Simulation summary

DFT-PBEsol predicts that BeCu₃O₄ (P4̄3m) has an E_form of -1.00 eV per atom. DFT-r2SCAN gives RhCu7 (Fm-3m) an E_form of 0.00 eV per atom. PET-OMat-S (machine-learned potential) predicts that TaAlSi (P3₁12) has an E_form of -0.35 eV per atom. optB86b-vdW gives SrCo4P3 (P4/mmm) (remark: doubtful: it includes the strain energy of another functional's geometry) an E_form of -0.77 eV per atom. mBEEF gives V₃WC₄ (P4/mmm) an E_form of -0.28 eV per atom. MACE-MPA-0 (machine-learned potential) gives Hf2CoAl3 (Cmmm) an E_form of -0.32 eV per atom. MS-PBEl predicts that In₂CoSn (P6₃/mmc) (remark: doubtful: it includes the strain energy of another functional's geometry) has an E_form of 0.19 eV per atom. DFT-r2SCAN gives CuMg2GaTe4 (I-42m) an E_form of -0.67 eV per atom. SG4 gives BaSrGa₂F₁₀ (Imm2) (remark: doubtful: it includes the strain energy of another functional's geometry) an E_form of -3.01 eV per atom. DFT (LDA) gives HfGeSi₂O₈ (Pm) (remark: doubtful: it includes the strain energy of another functional's geometry) an E_form of -2.89 eV per atom. DFT (LDA) predicts that FePd₆Sb (P4/mmm) (remark: doubtful: it includes the strain energy of another functional's geometry) has an E_form of -0.20 eV per atom. SevenNet-0 (machine-learned potential) gives NbPt₂SSe₅ (P3m1) (remark: doubtful: it includes the strain energy of another functional's geometry) an E_form of -0.53 eV per atom. HSE06+D3(BJ) gives La₂OS₂ (P4/nmm) an E_form of -2.92 eV per atom. DFT (LDA) predicts that Hf₃Ru (Pm3̄n) has an E_form of -0.16 eV per atom. PET-MAD-S 1.6 (machine-learned potential) predicts that TaOsP (Pnma) has an E_form of -0.61 eV per atom. PET-OMat-S (machine-learned potential) predicts that TaCo₆Al₅ (Cmmm) has an E_form of -0.55 eV per atom.